ZrAmCrEuO6 (space group F-43m, no. 216) was studied in r2SCAN+U (remark: One compound that might be among its lowest competing phases, EuCr4Am3O12 (structure by analogy, space group Pm, with 20 atoms in its primitive cell), went uncalculated, so the energy above the hull may be too low), where its energy above hull equals 93 meV/atom.

WBiY2O8 (space group Cmmm, no. 65) was studied in DFT (r2SCAN), where its volume equals 14.0 Å³/atom.

Within DFT (r2SCAN), ZnPtMg2Sr (space group I4mm, no. 107) is found to have a states at Fermi level with spin-orbit coupling of 0.44 per eV per atom.

Within DFT (r2SCAN), NiCo2Te4 (space group Fd-3m) is found to have a shear modulus of 43.8 GPa, a Young's modulus of 113 GPa, a Poisson ratio of 0.29, a density of 7.78 g/cm³, a hydrostatic bulk modulus of 91.4 GPa and a universal anisotropy index of 0.03.

Within DFT (r2SCAN), Zr4Sc5 (space group I4/mmm, no. 139) is found to have a nearest neighbours (Zr–Zr) of 3.11 Å and a nearest neighbours (Sc–Sc) of 3.18 Å.

HgAs (space group R-3m, no. 166) was studied in r2SCAN+rVV10, where its formation energy equals 0.04 eV/atom.

Np2PaRb3Te6 (space group C2/m, no. 12) was studied in hybrid DFT (HSE06), where its calculated band gap equals 0.00 eV.

Within r2SCAN+rVV10, C16H14N2O4Zn (space group P-1, no. 2) is found to have a bulk modulus of 25 GPa.

KTaP2O8 (space group P-3, no. 147) was studied in r2SCAN shifted to the HSE06 gap, where its refractive index at 589 nm (across c) equals 1.70 and its refractive index at 589 nm (along c) equals 1.72.

TaCs2Cl4F2 (space group C2/m, no. 12) was studied in r2SCAN+rVV10, where its field gradient Vzz (Cs) equals -2.30 ×10²¹ V/m², its field gradient's asymmetry (Cs) equals 0.24, its quadrupole coupling size (Cs) equals 0.191 MHz, its highest NQR line (Cs) equals 0.041 MHz, its field gradient Vzz (Ta) equals -16.0 ×10²¹ V/m² and its field gradient's asymmetry (Ta) equals 0.05.

Within DFT (r2SCAN), AlNbZr (space group I4/mmm, no. 139) is found to have a volume of 19.4 Å³/atom.

Cu2InF8 (space group C2/m) was studied in DFT (r2SCAN), where its states at the Fermi level per eV per atom of its element (Cu 3d) equals 0.35, its states at the Fermi level per eV per atom of its element (In 5s) equals 0.001, its states at the Fermi level per eV per atom of its element (In 5p) equals 0.001 and its states at the Fermi level per eV per atom of its element (F 2p) equals 0.035.